First-principles data

At the HSE06 on r²SCAN geometries level, an O atom (bonded to 1 Ga and 2 Zn; 3.33 Å from the defect) at an O vacancy (charge +2; the missing O was bonded to 3 Zn; nearest metals Zn at 2.1 Å, Zn at 2.7 Å, Zn at 2.7 Å, Ga at 3.2 Å and Zn at 3.3 Å) in a-Ga-Zn-O (cation ratio Ga:Zn = 1:2) (remark: such values missed their lab check; a learned potential made the glass; includes a lasting rearrangement of the glass) shows a quadrupole coupling C_Q of ¹⁷O of 5.55 MHz.

According to LAK on r²SCAN geometries, an O atom (bonded to 3 In and 1 Zn at 1.99 to 2.37 Å) in amorphous oxide with a metal composition of In:Ga:Zn = 2:1:3 (quenched, defect-free, sample ID 3) (remark: such values missed their lab check; a learned potential made the glass) has a quadrupole coupling C_Q of ¹⁷O of 2.05 MHz.

At the r²SCAN level, an O atom (bonded to 3 Ga; 3.39 Å from the defect) at interstitial H (charge +1; as a hydroxyl; nearest metals Ga at 2.3 Å, Ga at 2.4 Å, Ga at 2.5 Å, Ga at 2.6 Å and Ga at 3.4 Å) in amorphous Ga-Zn oxide (Ga:Zn = 5:1) (remark: such values missed their lab check; a learned potential made the glass; includes a lasting rearrangement of the glass) shows a quadrupole coupling C_Q of ¹⁷O of 5.73 MHz and a field-gradient asymmetry η of 0.23.

At the LAK on r²SCAN geometries level, an O atom (bonded to 3 In and 1 Zn; 2.64 Å from the defect) at interstitial H (charge -1; as H on metal; nearest metals Zn at 1.6 Å, In at 1.8 Å, Zn at 2.4 Å, Zn at 2.9 Å and Zn at 3.1 Å) in a-In-Zn-O (cation ratio In:Zn = 1:2) (remark: such values missed their lab check; a learned potential made the glass; usually not the lowest form at this charge) shows a quadrupole coupling C_Q of ¹⁷O of 1.81 MHz.

According to r²SCAN, an O atom (bonded to 1 In and 2 Ga; 3.78 Å from the defect) at an O vacancy with two H 2.2 and 4.7 Å away (charge +2; as one H on metal and a hydroxyl; the missing O was bonded to 2 In, 1 Ga and 1 Zn; the metals nearest to the vacant site are Zn at 2.0 Å, Ga at 2.1 Å, In at 2.5 Å, In at 2.9 Å and Ga at 3.2 Å) in amorphous oxide with a metal composition of In:Ga:Zn = 1:2:1 (remark: such values missed their lab check; a learned potential made the glass) has a quadrupole coupling C_Q of ¹⁷O of 5.55 MHz and a field-gradient asymmetry η of 0.08.

At the r²SCAN level, an O atom (bonded to 3 Ga; 3.97 Å from the defect) at an O vacancy with one H 3.5 Å away (charge -1; as H on metal; the missing O was bonded to 2 Ga and 1 Zn; the metals nearest to the vacant site are Ga at 1.3 Å, Ga at 1.8 Å, Zn at 2.1 Å, Ga at 3.2 Å and Ga at 3.5 Å) in a-Ga-Zn-O (cation ratio Ga:Zn = 2:1) (remark: such values missed their lab check; a learned potential made the glass; metals trap two of the electrons) shows a quadrupole coupling C_Q of ¹⁷O of 5.83 MHz and a field-gradient asymmetry η of 0.32.

According to HSE06 on r²SCAN geometries, an O atom (bonded to 3 Ga; 2.91 Å from the defect) (the lower in coupling of 2 such) at interstitial H (charge -1; as H on metal; nearest metals Ga at 1.5 Å, Ga at 2.5 Å, Ga at 2.8 Å, Ga at 3.2 Å and Ga at 3.4 Å) in glassy Ga2O3 (remark: such values missed their lab check; a learned potential made the glass; usually not the lowest form at this charge) has a quadrupole coupling C_Q of ¹⁷O of 5.39 MHz.

At the LAK on r²SCAN geometries level, an O atom (bonded to 4 In; 2.58 Å from the defect) at an O vacancy with one H 2.8 Å away (charge -1; as H on metal; the missing O was bonded to 3 In; the metals nearest to the vacant site are In at 1.5 Å, In at 1.9 Å, In at 2.3 Å, In at 2.8 Å and In at 3.4 Å) in amorphous In-Zn oxide (In:Zn = 5:1) (remark: such values missed their lab check; a learned potential made the glass; metals trap two of the electrons, and in HSE06 such forms are almost never as stable as charge +1) shows a quadrupole coupling C_Q of ¹⁷O of 2.96 MHz.